Task: estimate the PBEsol result for Al2ZrSc9 [#123].
Answer: DOS within ~0.4 eV of E_F 1.282 states/eV per atom

Q: What does LDA give for NiMo9Si6 [#5]?
A: The DOS within ~0.4 eV of E_F is 0.616 states/eV per atom.

Task: estimate the MS0 result for a neutral Ti-on-Zr antisite in ZrTiCSe [P63mc] (32-atom cell).
Answer: DOS within ~0.4 eV of E_F 0.284 states/eV per atom

Task: estimate the HSE06 result for As substituting for Si in SrAg2GeSi [I4mm] (1 in 5).
Answer: DOS within ~0.4 eV of E_F 0.250 states/eV per atom

Task: estimate the r2SCAN result for Fe_Cr in Rh3Cr [#221] (1 in 8).
Answer: DOS within ~0.4 eV of E_F 0.995 states/eV per atom, spin polarisation in the vicinity of the Fermi level 24.74 %, total spin magnetic moment of the cell 14.81 μ_B and largest local spin magnetic moment μ_spin 3.340 μ_B

Task: estimate the PBEsol result for Zn_Ga in Ga3Pd2Ca [#191] (1 in 18).
Answer: DOS within ~0.4 eV of E_F 0.438 states/eV per atom

Task: estimate the PBEsol result for P_N (site 1 of 3) in Nb3ZrCN3 [#156] (1 in 12).
Answer: DOS within ~0.4 eV of E_F 0.385 states/eV per atom

Q: What does r2SCAN give for Sn_Al (site 2 of 3) in Al8AgY2 [#65] (1 in 24)?
A: The DOS within ~0.4 eV of E_F is 0.352 states/eV per atom.